We ran harmonic transition-state theory on r²SCAN+rVV10//rev-vdW-DF2 on the loss of one H atom from adsorbed CH<sub>3</sub>CH<sub>2</sub>CHCH<sub>2</sub> to the Rh(211) surface, leaving CH<sub>3</sub>CHCHCH<sub>2</sub>* and H* (remark: the same calculation in rev-vdW-DF2 missed its lab check on barriers; the slab's lower magnetic state isn't used) and found that its log10(k<sub>f</sub>/s⁻¹) at 200 °C is 12.3, its log10(k<sub>f</sub>/s⁻¹) at 300 °C is 12.4, its log10(k<sub>f</sub>/s⁻¹) at 400 °C is 12.5, its base-10 logarithm of the per-site reverse rate constant in s⁻¹ at 300 °C and unit coverages is 5.8 and its log10 of the probability of reaction per surface impingement from the gas at 300 °C is 0.0.
When nitrogen displaced off-center from the rhodium lattice site in rhodium silicide (Pnma, orthorhombic) is calculated with r²SCAN (remark: not checked against measurements; may depend on the cell's size), the relative formation energy of N (most stable site = 0) under extreme Rh-rich conditions, at which a native defect forms at no energy cost is 2.14 eV, the relative formation energy of N (most stable site = 0) under extreme Si-rich conditions, at which a native defect forms at no energy cost is 0.00 eV and the ΔE<sub>f</sub> relative to the most stable N site (midpoint chemical potentials) is 0.00 eV.
When an extra Li atom in ordinary-density amorphous SiO<sub>2</sub> built by bond switching (charge state +1, averaged over cells) is calculated with r²SCAN (remark: not checked against measurements; the glass is a bond-switching model), the overall barrier to travel 10 Å from the most stable position is 0.64 eV.
When O-deficient Ca-doped monoclinic ZrO<sub>2</sub> (P21/c), 3.12% of cations replaced by Ca, 1.56% of O sites vacant to balance the dopant and 1.56% more vacant and uncompensated (relaxed lattice parameters and positions (zero stress), one Zr<sub>31</sub>CaO<sub>62</sub> SQS, no configurational averaging) is calculated with GGA-PBEsol (remark: not checked against measurements), the energy relative to the polar orthorhombic Pca2_1 phase is -40.1 meV per formula unit.
When a free-standing ZrO<sub>2</sub> slab (parent phase: polar orthorhombic Pca21, orientation: (011), cation layers: 5) (polar axis: c, adsorbates: none) is calculated with r²SCAN+rVV10 (remark: not checked against measurements; it may have no barrier to the lower form; only metastable), the average bond length of 2-fold coordinated O at the positive polar surface is 2.01 Å, the mean Bader partial charge on oxygen atoms bridging 2 cations at the face toward which the polarization points is -1.28 e, the average bond length of 3-fold coordinated O at the positive polar surface is 2.16 Å and the mean Bader partial charge on oxygen atoms bridging 3 cations at the face toward which the polarization points is -1.33 e.
When a Zn atom (bonded to 5 O at 1.93 to 2.35 Å) in amorphous 5:1:3 indium-gallium-zinc oxide (quenched sample no. 1, free of defects) is calculated with r²SCAN (remark: such values missed their lab check; a learned potential made the glass), the ⁶⁷Zn C_Q is -27.4 MHz and the η<sub>Q</sub> is 0.60.
When RhH(CO)<sub>3</sub> + HI → RhH<sub>2</sub>I(CO)<sub>3</sub> (gas phase, oxidative addition) is calculated with transition-state theory with Eckart tunneling on PW6B95-D3(BJ)//ωB97X-D3(BJ) (remark: the same calculation in ωB97M-V missed its lab check on rates; part of the path wasn't followed, so the barrier may be higher; overstated, as the saddle lies below the reactants; may be far slower at low pressure), the base-10 logarithm of the limiting high-pressure rate constant k<sub>∞</sub> in cm³ molecule⁻¹ s⁻¹ at 100 °C is -11.9, the base-10 logarithm of the limiting high-pressure rate constant k<sub>∞</sub> in cm³ molecule⁻¹ s⁻¹ at 200 °C is -12.2, the base-10 logarithm of the limiting high-pressure rate constant k<sub>∞</sub> in cm³ molecule⁻¹ s⁻¹ at 300 °C is -12.3 and the base-10 logarithm of the limiting high-pressure rate constant k<sub>∞</sub> in cm³ molecule⁻¹ s⁻¹ at 400 °C is -12.4.
When tetrakis(dimethylamido)hafnium adsorbed on a full inhibitor layer of trimethoxy(propyl)silane (bound by Si(nPr)(OMe)3 + H* → SiC5H13O2* + CH4O; 2.5 per nm²), less one molecule per cell, on amorphous HfO<sub>2</sub> with 6.7 OH per 100 Å² of surface (cell footprint 1.19 nm², gas pressure set to 10 Pa) is calculated with transition-state theory on optB88-vdW//r²SCAN+rVV10 (remark: not checked against measurements; one patch of a glass that a learned potential made; with estimated vibrations), the log10(equilibrium coverage) of the molecularly adsorbed species at 250 °C, as a fraction of sites and with reactions neglected is -4.6.